Calculated properties

MACE-MPA-0 (machine-learned potential) predicts that rhombohedral FeCo₂Ni₄ [R3m] has an elastic constant C44 of 81.88 GPa, a Poisson's ratio νH in the Hill approximation of 0.294, a vL (polycrystal) of 6.083 km/s, a polycrystalline transverse sound velocity of 3.284 km/s and a Debye temperature from elastic constants of 489.2 K.

MACE-MPA-0 (machine-learned potential) predicts that InAlB4N6 [P3m1] has an elastic constant C44 of 104.6 GPa and a Poisson's ratio νH in the Hill approximation of 0.274.

DFT (PBEsol) gives Ba2YTaO6 [I4/m] an elastic constant C44 of 39.33 GPa, a Poisson's ratio νH in the Hill approximation of 0.307, a vL (polycrystal) of 5.693 km/s, a polycrystalline transverse sound velocity of 3.006 km/s and a Debye temperature from elastic constants of 407.4 K.

DFT (PBEsol) predicts that cubic Hf₂Co₆B [Fm3̄m] has an elastic constant C44 of 115.9 GPa, a largest atomic spin magnetic moment of 0.396 Bohr magnetons, a Poisson's ratio νH in the Hill approximation of 0.294, a vL (polycrystal) of 5.539 km/s, a polycrystalline transverse sound velocity of 2.994 km/s and a Debye temperature from elastic constants of 441.5 K.

PET-OMat-S (machine-learned potential) predicts that MnFe2Al3 [P4/mmm] has an elastic constant C44 of 130.2 GPa, a Poisson's ratio νH in the Hill approximation of 0.277, a vL (polycrystal) of 6.849 km/s, a polycrystalline transverse sound velocity of 3.804 km/s and a Debye temperature from elastic constants of 548.2 K.

DFT (PBEsol) predicts that tetragonal MgCu₂SnSe₄ [P4̄2m] has an elastic constant C44 of 27.23 GPa and a Poisson's ratio νH in the Hill approximation of 0.350.

PET-MAD-S 1.6 (machine-learned potential) predicts that tetragonal Hf₂RuZn [P4/mmm] has an elastic constant C44 of 58.19 GPa, a Poisson's ratio νH in the Hill approximation of 0.339, a vL (polycrystal) of 4.022 km/s, a polycrystalline transverse sound velocity of 1.984 km/s and a Debye temperature from elastic constants of 256.1 K.

SevenNet-l3i5 (machine-learned potential) predicts that CaIrP [I41md] has an elastic constant C44 of 22.15 GPa, a Poisson's ratio νH in the Hill approximation of 0.399, a vL (polycrystal) of 4.413 km/s, a polycrystalline transverse sound velocity of 1.811 km/s and a Debye temperature from elastic constants of 226.4 K.